Simulation summary

Calculations on vacancy-mediated beryllium diffusion on the magnesium sublattice in magnesia (MgO) (path: the lowest for long-range travel, charge -2) with GGA-PBEsol (remark: a rival form or path lies close; not checked against measurements) yield an activation volume for migration (positive when the barrier increases with pressure) of 4.2 Å^3, a strain derivative of the migration barrier for biaxial strain in the (001) plane (tensile positive), minimum over orientations of -93 meV/%, a highest slope of migration energy vs. tensile biaxial strain in the (001) plane among hop orientations of -30 meV/%, a smallest signed change in migration barrier per unit tensile strain over all orientations, uniaxial stress along [110] of -132 meV/% and a highest change in migration barrier per unit tensile strain over all orientations, uniaxial stress along [110] of 45 meV/%.

With GGA-PBEsol, we obtain for vacancy-mediated scandium diffusion on the zinc sublattice in zinc(II) oxide (ZnO) (path: the lowest for long-range travel within one plane, charge -1) (remark: a rival form or path lies close; not checked against measurements) an activation volume for migration (positive when the barrier increases with pressure) of 1.9 Å^3, a dE_m/dε for in-plane biaxial strain, (001) plane (ε > 0 in tension) of 21 meV/%, a smallest signed change in migration barrier per unit tensile strain over all orientations, uniaxial stress along [100] of 0 meV/% and a highest change in migration barrier per unit tensile strain over all orientations, uniaxial stress along [100] of 13 meV/%.

With RPBE, we obtain for vacancy-mediated niobium diffusion on the tantalum sublattice in rock salt tantalum monocarbide (path: the lowest for long-range travel) (remark: a rival form or path lies close; not checked against measurements) an activation volume for migration (positive when the barrier increases with pressure) of 7.9 Å^3, a strain derivative of the migration barrier for biaxial strain in the (001) plane (tensile positive), minimum over orientations of -436 meV/%, a highest slope of migration energy vs. tensile biaxial strain in the (001) plane among hop orientations of -158 meV/%, a smallest signed change in migration barrier per unit tensile strain over all orientations, uniaxial stress along [100] of -185 meV/% and a highest change in migration barrier per unit tensile strain over all orientations, uniaxial stress along [100] of 51 meV/%.

With DD-r2SCAN, we obtain for C migration by the interstitial mechanism in cubic Y2O3 (Ia-3) (path: the lowest for long-range travel along one line, charge -2) (remark: a rival form or path lies close; not checked against measurements) an activation volume for migration (positive when the barrier increases with pressure) of -1.7 Å^3, a strain derivative of the migration barrier for biaxial strain in the (001) plane (tensile positive), minimum over orientations of 1 meV/%, a highest slope of migration energy vs. tensile biaxial strain in the (001) plane among hop orientations of 40 meV/%, a smallest signed change in migration barrier per unit tensile strain over all orientations, uniaxial stress along [110] of -110 meV/% and a highest change in migration barrier per unit tensile strain over all orientations, uniaxial stress along [110] of 111 meV/%.

With GGA-PBEsol, we obtain for B(i) diffusion in aluminum arsenide (AlAs) (path: the lowest for long-range travel, charge -1) (remark: a rival form or path lies close; not checked against measurements) an activation volume for migration (positive when the barrier increases with pressure) of -6.7 Å^3, a strain derivative of the migration barrier for biaxial strain in the (001) plane (tensile positive), minimum over orientations of -31 meV/%, a highest slope of migration energy vs. tensile biaxial strain in the (001) plane among hop orientations of 96 meV/%, a smallest signed change in migration barrier per unit tensile strain over all orientations, uniaxial stress along [110] of -113 meV/% and a highest change in migration barrier per unit tensile strain over all orientations, uniaxial stress along [110] of 82 meV/%.

Calculations on Cl(i) diffusion in alpha-quartz germania (P3121) (path: the lowest for long-range travel along one line, charge -1) with HSE (remark: a rival form or path lies close; not checked against measurements) yield an activation volume for migration (positive when the barrier increases with pressure) of 1.4 Å^3, a dE_m/dε for in-plane biaxial strain, (001) plane (ε > 0 in tension) of -4 meV/%, a smallest signed change in migration barrier per unit tensile strain over all orientations, uniaxial stress along [100] of -17 meV/% and a highest change in migration barrier per unit tensile strain over all orientations, uniaxial stress along [100] of 17 meV/%.

With RPBE, we obtain for Co migration by the vacancy mechanism in Ta (Im-3m) (path: the lowest for long-range travel, on Ta's site, paired with a vacancy of Ta) (remark: the same calculation in PBEsol missed its lab check) an activation volume for migration (positive when the barrier increases with pressure) of 3.2 Å^3, a strain derivative of the migration barrier for biaxial strain in the (110) plane (tensile positive), minimum over orientations of -52 meV/%, a highest slope of migration energy vs. tensile biaxial strain in the (110) plane among hop orientations of -22 meV/% and a strain derivative of the migration barrier for uniaxial stress along [100] (tensile strain positive) of -9 meV/%.

With GGA-PBEsol, we obtain for vacancy-mediated vanadium diffusion on the cobalt sublattice in hcp cobalt (path: the lowest for long-range travel) (remark: a rival form or path lies close; the same calculation in RPBE missed its lab check) an activation volume for migration (positive when the barrier increases with pressure) of 1.7 Å^3, a dE_m/dε for in-plane biaxial strain, (001) plane (ε > 0 in tension) of -26 meV/%, a smallest signed change in migration barrier per unit tensile strain over all orientations, uniaxial stress along [100] of -43 meV/% and a highest change in migration barrier per unit tensile strain over all orientations, uniaxial stress along [100] of 52 meV/%.

With GGA-PBEsol, we obtain for vacancy-mediated cadmium diffusion on the beryllium sublattice in wurtzite beryllia (path: the lowest for long-range travel within one plane, charge -2) (remark: a rival form or path lies close; not checked against measurements) an activation volume for migration (positive when the barrier increases with pressure) of 0.3 Å^3, a dE_m/dε for in-plane biaxial strain, (001) plane (ε > 0 in tension) of 44 meV/%, a smallest signed change in migration barrier per unit tensile strain over all orientations, uniaxial stress along [100] of -17 meV/% and a highest change in migration barrier per unit tensile strain over all orientations, uniaxial stress along [100] of 82 meV/%.

With GGA-PBEsol, we obtain for Sb(i) diffusion in gallium(III) phosphide (GaP) (path: the lowest for long-range travel, charge -1) (remark: a rival form or path lies close; not checked against measurements) an activation volume for migration (positive when the barrier increases with pressure) of -2.3 Å^3, a strain derivative of the migration barrier for biaxial strain in the (001) plane (tensile positive), minimum over orientations of -45 meV/%, a highest slope of migration energy vs. tensile biaxial strain in the (001) plane among hop orientations of 131 meV/%, a smallest signed change in migration barrier per unit tensile strain over all orientations, uniaxial stress along [110] of -22 meV/% and a highest change in migration barrier per unit tensile strain over all orientations, uniaxial stress along [110] of 128 meV/%.

With HSE, we obtain for Ga(i) diffusion in rhombohedral LAO (path: the lowest for long-range travel along one line, charge +3) (remark: rough, as the host's stress is far from linear; a rival form or path lies close; not checked against measurements) an activation volume for migration (positive when the barrier increases with pressure) of 5.6 Å^3, a dE_m/dε for in-plane biaxial strain, (001) plane (ε > 0 in tension) of -258 meV/%, a smallest signed change in migration barrier per unit tensile strain over all orientations, uniaxial stress along [100] of -302 meV/% and a highest change in migration barrier per unit tensile strain over all orientations, uniaxial stress along [100] of 122 meV/%.

With RPBE, we obtain for He(i) diffusion in α-titanium (P63/mmc) (path: the lowest for long-range travel) (remark: a rival form or path lies close; the same calculation in PBEsol missed its lab check) an activation volume for migration (positive when the barrier increases with pressure) of 0.5 Å^3, a dE_m/dε for in-plane biaxial strain, (001) plane (ε > 0 in tension) of -14 meV/%, a smallest signed change in migration barrier per unit tensile strain over all orientations, uniaxial stress along [100] of -8 meV/% and a highest change in migration barrier per unit tensile strain over all orientations, uniaxial stress along [100] of 4 meV/%.

With GGA-PBEsol, we obtain for vacancy-mediated beryllium diffusion on the indium sublattice in indium(III) phosphide (InP) (path: the lowest for long-range travel, charge -4) (remark: the pair may not be bound; the same calculation in r2SCAN missed its lab check) an activation volume for migration (positive when the barrier increases with pressure) of 7.0 Å^3, a strain derivative of the migration barrier for biaxial strain in the (001) plane (tensile positive), minimum over orientations of -54 meV/%, a highest slope of migration energy vs. tensile biaxial strain in the (001) plane among hop orientations of 30 meV/%, a smallest signed change in migration barrier per unit tensile strain over all orientations, uniaxial stress along [110] of -37 meV/% and a highest change in migration barrier per unit tensile strain over all orientations, uniaxial stress along [110] of 42 meV/%.